First-principles data

crystal & symmetry & functional & formation energy per atom [eV/atom] & measured \\
\hline
Mn$_3$(PO$_4$)$_2$ & Cmce & r²SCAN+U & -2.4 & Mn3(PO4)2 (phase not stated): formation enthalpy -3066 kJ/mol (298 K) \\
Rb$_2$Cu$_4$TeS$_3$ & P4/mmm & r2SCAN & -0.7 & - \\